First-principles data

At the r2SCAN+rVV10 on rescaled r2SCAN geometries level, the bound Cl–vacancy pair, with the vacancy on the B site, in hexagonal NbB2 (niobium diboride) [P6/mmm, #191] (remark: not checked against measurements; the real crystal is probably full of vacancies, unlike this ideal one; the small cell strains the interstitial, raising its energy) shows a log10 of the vacancies per host atom needed to trap half of the Cl (100 °C) of -46.7, a log10 of the vacancies per host atom needed to trap half of the Cl (400 °C) of -26.3 and a log10 of the vacancies per host atom needed to trap half of the Cl (800 °C) of -16.8. At the PBEsol on rescaled r2SCAN geometries level, the bound Cl–vacancy pair, with the vacancy on the Hf site, in cubic HfN (hafnium nitride) [Fm-3m, #225] (remark: not checked against measurements; the small cell strains the interstitial, raising its energy) shows a log10 of the vacancies per host atom needed to trap half of the Cl (100 °C) of -55.3, a log10 of the vacancies per host atom needed to trap half of the Cl (400 °C) of -30.9 and a log10 of the vacancies per host atom needed to trap half of the Cl (800 °C) of -19.5.